r2SCAN+rVV10 gives K$_2$Ag$_2$ThTe$_4$ in C2/m, #12 an energy above the convex hull of 0.0 meV per atom, a cohesive energy of 3.77 eV per atom, a crystallographic density D$_x$ of 5.93 g cm⁻³ and a ΔH$_f$ (incl. SOC) of -1.039 eV per atom.
DFT-HSE06 predicts that C$_{12}$H$_{19}$N$_3$O$_2$ in P$\bar{1}$, #2 has a calculated band gap E$_g$ of 5.29 eV.
DFT-r2SCAN predicts that Ni$_3$InSnSe$_2$ in R$\bar{3}$m, #166 has a partial DOS of Ni 3d states at E$_F$ per eV and Ni atom of 0.62, a partial DOS of In 5s states at E$_F$ per eV and In atom of 0.25, a partial DOS of In 5p states at E$_F$ per eV and In atom of 0.19, a partial DOS of Sn 5s states at E$_F$ per eV and Sn atom of 0.089, a partial DOS of Sn 5p states at E$_F$ per eV and Sn atom of 0.28 and a partial DOS of Se 4p states at E$_F$ per eV and Se atom of 0.29.
DFT-r2SCAN predicts that Sr$_2$Ag$_3$AuIn$_4$ in P$\bar{4}$m2, #115 has a CIE 1976 lightness of 88, an a* of -2, a b* value of 11 and a chroma in the CIE L*a*b* colour space of 11.
r2SCAN+rVV10 predicts that Rb$_3$ThNp$_2$S$_6$ in C2/m, #12 has a minimum Th–S interatomic distance of 2.82 Å, a minimum Np–S interatomic distance of 2.84 Å and a minimum Rb–S interatomic distance of 3.30 Å.
DFT-r2SCAN gives YMn4Ga4Al4 in I4/mmm, #139 a K$_0$ of 82 GPa.
DFT-r2SCAN predicts that Na$_3$N in Pnma, #62 has a minimum Na–N interatomic distance of 2.34 Å.
r2SCAN with spin–orbit coupling gives Ac3ScRh2O9 in P-3m1 a valence-band spin splitting of 0.00 meV, a coefficient α of the SOC-induced valence-band spin splitting of 0.00 eV Å, a conduction-band spin splitting Δ$_c$ of 0.00 meV and a CB spin-splitting coefficient α of 0.00 eV Å.
DFT-r2SCAN predicts that BiRhTe in P2$_1$/c, #14 has a bulk resistivity times mean free path along the axis where the product is largest of 62.8 ×10⁻¹⁶ Ω m².
DFT-r2SCAN predicts that CePdGa6 in P4/mmm has a relative change in magnetic moment per unit volumetric strain, (dM/M)/(dV/V) of 0.42 and a bulk modulus of 87.3 GPa.
r2SCAN+U gives RbMgUBr$_6$ in P$\bar{3}$1c, #163 a total magnetic moment per atom of 0.33 μB per atom.
DFT-r2SCAN predicts that Mg$_2$Pd$_5$ in C2/c, #15 has a formation energy per atom of -0.49 eV per atom.
DFT-r2SCAN predicts that Fe$_2$Co$_3$Zn in Cmmm, #65 has a ħω_p (intraband, unscreened) of 6.17 eV, a minimum Drude plasma frequency over polarization directions of 6.04 eV, a lowest bulk plasmon energy of 15.26 eV, a plasmonic quality factor −ε$_1$/ε$_2$ at 633 nm of 0.24, a solar-weighted absorptance of an optically thick sample of 37 % and a luminous transmittance of a 10 nm thick film of 23 %.
DFT-r2SCAN gives UFe2Ge2 in I4/mmm, #139 a local magnetic moment on U of -2.46 μB and a local magnetic moment on Fe of 2.78 μB.
DFT-r2SCAN gives Rh$_4$CuGa$_5$ in P4/mmm, #123 a per-atom electron population of the occupied Rh(4d) states of 8.4, a centroid of the occupied Rh 4d PDOS (E$_F$ = 0) of -3.17 eV, a per-atom electron population of the occupied Cu(3d) states of 9.7, a centroid of the occupied Cu 3d PDOS (E$_F$ = 0) of -3.90 eV, a per-atom electron population of the occupied Ga(4s) states of 1.0 and a centroid of the occupied Ga 4s PDOS (E$_F$ = 0) of -8.10 eV.
r2SCAN+rVV10 shifted to the HSE06 gap gives Cs$_3$PbCd$_2$Br$_9$ in P$\bar{3}$m1, #164 a refractive index at 589 nm (E ⊥ c) of 2.05 and a c-axis refractive index at 589 nm of 2.06.
DFT-r2SCAN predicts that BaBi$_2$O$_6$ in Fddd, #70 has a CBM effective mass of 0.49 m_e.
DFT-r2SCAN predicts that SrAlB$_3$O$_7$ in Cmme, #67 has an average Bader charge of Sr of 1.67 e, an average Bader charge of Al of 2.59 e, an average Bader charge of B of 2.43 e and an average Bader charge of O of -1.65 e.
r2SCAN+U predicts that Co$_2$Mn$_3$O$_8$ in Pmn2$_1$, #31 has a CBM effective mass of 2.10 m_e.
DFT-r2SCAN predicts that ordered Hf$_{0.5}$Ti$_{1.5}$Al in P$\bar{3}$m1, #164 has a K$_0$ of 120 GPa.
DFT-r2SCAN gives Ba$_2$Zn$_2$Ga in C2/m, #12 a bare plasma frequency ω$_{pl}$ of 2.30 eV, a Fermi velocity v$_F$ (rms) of 2.80 ×10⁵ m/s, a product of resistivity and mean free path of 28.4 ×10⁻¹⁶ Ω m², a minimum plasma energy ħω_p of 2.21 eV, a maximum plasma frequency of 2.37 eV and an electrical resistivity times electron mean free path (ρ·λ) for transport along the best axis of 25.9 ×10⁻¹⁶ Ω m².
r2SCAN+rVV10 gives C$_8$H$_{14}$O$_6$ in P2$_1$, #4 a per-atom electron population of the occupied C(2p) states of 2.6, a carbon 2p band centre (filled states only, valence band top at zero) of -5.26 eV, a per-atom electron population of the occupied H(1s) states of 0.7, a hydrogen 1s band centre (filled states only, valence band top at zero) of -5.18 eV, a per-atom electron population of the occupied O(2p) states of 4.6 and an oxygen 2p band centre (filled states only, valence band top at zero) of -3.56 eV.
DFT-HSE06 predicts that FeGa$_2$O$_4$ in I4$_1$/amd, #141 has a calculated band gap E$_g$ of 1.92 eV.
DFT-r2SCAN gives Ba$_2$RuO$_3$ in Immm, #71 an E(VB) − E(VB−1) in the spin channel of the valence-band maximum of 0.66 eV.
r2SCAN+U predicts that CoNb$_3$(PO$_4$)$_6$ in P1, #1 has a conduction-band effective mass at 6° from [011] of 48 m_e.
DFT-r2SCAN predicts that SrMg5Si3 in Cmcm has an average atomic basin volume of strontium from Bader analysis of 22.5 Å^3, an average atomic basin volume of magnesium from Bader analysis of 7.1 Å^3 and an average atomic basin volume of silicon from Bader analysis of 48.5 Å^3.
DFT-r2SCAN gives Hf$_2$Ni$_2$Ir in P4/mbm, #127 a formation energy per atom of -0.64 eV per atom.
DFT-r2SCAN gives BiTiBO$_5$ in C2/c, #15 an effective mass m$_n$* for electrons 2° away from the c axis of 0.81 m_e, a m$_e$* (2° from a*) of 12 m_e and an electron effective mass along b of 18 m_e.
r2SCAN+rVV10 shifted to the HSE06 gap predicts that PbNpO$_2$(TeO$_3$)$_2$ in C2/m, #12 has a long-wavelength index of refraction of 2.09, an electronic dielectric constant of 4.38, a real refractive index (589 nm) of 2.15, a birefringence in the long-wavelength limit of 0.153, an optical birefringence at 589 nm of 0.152 and an Abbe's number of 24.
DFT-r2SCAN gives La4RhPt3 in Pmm2 a reflectivity (450 nm) of 48 %, a reflectivity (550 nm) of 49 %, a reflectivity (633 nm) of 48 % and a reflectivity (650 nm) of 48 %.
DFT-r2SCAN gives Sc$_4$Pt$_2$Cu$_3$ in P$\bar{3}$m1, #164 an ε″ (interband, 3 eV) of 8.3 and an ε″ (interband, 5 eV) of 9.6.
DFT-r2SCAN gives CeZnGa in P6$_3$/mmc, #194 a bare plasma frequency ω$_{pl}$ of 1.27 eV, a Fermi velocity v$_F$ (rms) of 2.12 ×10⁵ m/s, a product of resistivity and mean free path of 81.5 ×10⁻¹⁶ Ω m², a minimum plasma energy ħω_p of 0.81 eV, a maximum plasma frequency of 1.44 eV and an electrical resistivity times electron mean free path (ρ·λ) for transport along the best axis of 69.4 ×10⁻¹⁶ Ω m².